DFT results

tetragonal Fe3YBa2O8 (space group P4/mmm), Br_O (site 1 of 3), 12.5% Br doping
functional: DFT (r2SCAN)
remark: not the ground state
mean dopant–neighbour distance over the 2 closest atoms: 2.629 Å
change in average atomic volume: 22.59 %

cubic InCa3O (space group Pm-3m), Na_Ca, 4.17% Na doping
functional: DFT (r2SCAN)
remark: doubtful: the k-mesh, or the interpolation on it, may be too coarse
mean dopant–neighbour distance over the 2 closest atoms: 2.552 Å